Calculated properties

Sn1 U1 (R-3m, No. 166), under uniaxial strain of +2.4% in the [0001] direction, other dimensions fixed by r2SCAN (remark: doubtful) -> average electron speed at the Fermi level 3.237 10⁵ m/s
titanium(II) selenide (TiSe) (P6_3/mmc, No. 194) by HSE06 (remark: doubtful) -> average electron speed at the Fermi level 3.667 10⁵ m/s
Hf1 Te1 (P4/nmm, No. 129), +3.6% biaxial strain parallel to (001), zero out-of-plane strain by LDA (remark: doubtful) -> average electron speed at the Fermi level 3.215 10⁵ m/s
InAs (P-6m2) by AM05 (remark: doubtful) -> average electron speed at the Fermi level 9.907 10⁵ m/s
anti-CdI2-type ditantalum carbide by rSCAN (remark: doubtful) -> average electron speed at the Fermi level 4.507 10⁵ m/s
PdCuIn2 (P-6m2) by r2SCAN (remark: doubtful) -> average electron speed at the Fermi level 6.932 10⁵ m/s
CuSbTe2 (Cmmm) by PBEsol (remark: doubtful) -> average electron speed at the Fermi level 7.347 10⁵ m/s
Cu1 In1 Sb1 (I4mm, No. 107), with the lattice vectors of AgInSb by PBEsol (remark: doubtful) -> average electron speed at the Fermi level 8.467 10⁵ m/s
Fe1 Ni1 (Pm-3m, No. 221) by mBEEF (remark: doubtful) -> average electron speed at the Fermi level 3.117 10⁵ m/s
Cu3Au-type PtCu3, +3% strain applied along the [110] axis by r2SCAN+SOC (remark: doubtful) -> average electron speed at the Fermi level 5.326 10⁵ m/s
CuCoPtPd (Pmmm) by LDA (remark: doubtful) -> average electron speed at the Fermi level 2.204 10⁵ m/s
NbPt3 (I4/mmm), +2.4% biaxial strain in the (001) plane, other dimensions held by LDA -> average electron speed at the Fermi level 4.284 10⁵ m/s
Co1 Ge1 Sr2 (R3m, No. 160) by r2SCAN+rVV10 (remark: doubtful) -> average electron speed at the Fermi level 2.997 10⁵ m/s
Hf2 Sn1 (I4/mmm, No. 139), (001)-plane biaxial strain: +1.5% by LDA -> average electron speed at the Fermi level 3.310 10⁵ m/s
hcp Cd (P63/mmc), at 1.5 GPa by PBEsol (remark: doubtful) -> average electron speed at the Fermi level 12.08 10⁵ m/s
In2CuSn (Fm-3m), at 4 GPa by OFR2 (remark: doubtful) -> average electron speed at the Fermi level 8.383 10⁵ m/s
B2 IrAl (Pm-3m, No. 221), (111)-plane biaxial strain: -0.75% by SCAN+rVV10 (remark: doubtful) -> average electron speed at the Fermi level 4.517 10⁵ m/s
γ′-trinickel aluminide by AM05 -> average electron speed at the Fermi level 2.036 10⁵ m/s
Co2 Mo1 Ni1 (P4/mmm, No. 123) by LDA -> average electron speed at the Fermi level 2.226 10⁵ m/s
ordered W0.5Mo0.5Ni (P4/mmm, No. 123) by LDA (remark: doubtful) -> average electron speed at the Fermi level 3.609 10⁵ m/s
Cu1 Fe1 Ir1 Zn1 (F-43m, No. 216) by r2SCAN -> average electron speed at the Fermi level 4.206 10⁵ m/s, spin polarisation in the vicinity of the Fermi level -48.91 %, largest on-site spin moment 3.143 μ_B
Hf2 In1 Os1 (P4/mmm, No. 123), with the lattice vectors of Hf2FeIn by LDA (remark: doubtful) -> average electron speed at the Fermi level 3.032 10⁵ m/s
Sr2PdCd (P4/mmm) by HSE06 (remark: doubtful) -> average electron speed at the Fermi level 7.757 10⁵ m/s
ordered Ge0.75Sn0.25 (Fm-3m, No. 225) by WC (remark: doubtful) -> average electron speed at the Fermi level 10.91 10⁵ m/s